Crystal; Space group; System; Functional; Remark; Result
monoclinic (P21/c) HfO2 with Ba on 3.12% of the cation sites and compensating vacancies on 1.56% of the O sites; -; clamped to the polar phase's (001) plane at +2% biaxial strain, in its own lowest orientation, one quasi-random Hf31BaO63 cell; r2SCAN+rVV10; not checked against measurements; "shortest lattice parameter of the pseudocubic cell 5.119 Å; intermediate pseudocubic lattice constant 5.126 Å; long-axis lattice parameter of the pseudocubic cell 5.358 Å"
Si(100)-2×1 with the dangling bond of every dimer atom saturated by one H; -; "etch step (*Si)2(*SiH)CF + HF(g) → (*Si)(*SiH)CHF + *SiF (HF breaking the C-Si back bond; C in place of the reacting Si atom), periodic slab with a lateral area of 1.18 nm²"; HSE06-D3(BJ)//r2SCAN+rVV10 with a ωB97M-V cluster correction; not checked against measurements; "adsorption energy of the pre-reaction complex (negative if exothermic) -0.36 eV; relative energy of the product (separated reactants = 0) -0.92 eV"
3C-SiC; F-43m; O on C's site next to a vacancy of C, 3C polytype, charge +1, spin 1/2, about Cs symmetry, nucleus: C with 4 Si at 1.86 to 1.91 Å, 1.88 Å from the atom with the most spin, mean of 2 alike; HSE06; -; "A(¹³C) principal value (smallest in magnitude) 9.33 MHz; middle principal component of the carbon-13 HFC tensor (ordered by magnitude) 9.61 MHz; ¹³C hyperfine principal value A_zz (largest in magnitude) 16.0 MHz; core-polarization contribution to the ¹³C isotropic hyperfine coupling constant -1.80 MHz"
zincite (ZnO); -; Mg at the Zn position (Mg_Zn), with 1 × 10²⁰ cm⁻³ of charge-neutral defects; PBEsol (partly with r2SCAN force constants) + T-matrix and Boltzmann transport; the same calculation in r2SCAN missed its lab check; "average inverse relaxation time for phonon-defect scattering at 1.5 THz (force-constant change ΔK only) 0.058 ns⁻¹; average inverse relaxation time for phonon-defect scattering at 2 THz (force-constant change ΔK only) 0.21 ns⁻¹; average inverse relaxation time for phonon-defect scattering at 3 THz (force-constant change ΔK only) 3.6 ns⁻¹; average inverse relaxation time for phonon-defect scattering at 4 THz (force-constant change ΔK only) 9.1 ns⁻¹"
dissociative electron attachment to gas-phase ZnClI yielding ZnI⁻ + Cl; -; -; B2GP-PLYP-D3(BJ)//ωB97X-D3(BJ); not checked against measurements; E_th (thermochemical, 0 K) 1.97 eV
Al/Ru-terminated RuAl(110) slab with Si substituted for one of its top-layer Ru atoms; -; -; r2SCAN+rVV10 on rescaled rev-vdW-DF2 geometries; "the same calculation in rev-vdW-DF2 missed its lab check on pure metals; the slab may have a lower magnetic state"; "substitution energy E_sub (Si on the Ru site, elemental solid reference states) -0.86 eV; solute segregation energy (zero at the corresponding site 4.2 Å deep, negative where this site is more stable) -1.57 eV"
amorphous Al2O3 surface with an OH density of 7.2 nm⁻²; -; reaction O-H* + AlMe3 → O-AlMe2* + CH4 (AlMe3 = trimethylaluminium), lateral cell area: 1.11 nm²; r2SCAN+rVV10; "one patch of a glass that a learned potential made; the slab has a lower form"; final-state (FS) bond length of the new Al–O bond 1.84 Å
Mn at the Ir(111)/α-quartz SiO2(0001) coincidence interface with O-terminated SiO2; -; solute on an Ir site, 0.7 Å from the interface, 0.83 nm²/solute, 13:4 matched surface cells, rotated 13.9°, SiO2 strained by -0.4%/-0.4%; r2SCAN; "not checked against measurements; an idealized interface, with no sites tried inside the SiO2; the partner has distorted; a lower, rearranged form isn't counted"; dopant or impurity segregation energy, bulk Ir substitutional site as zero (negative if trapped) -1.36 eV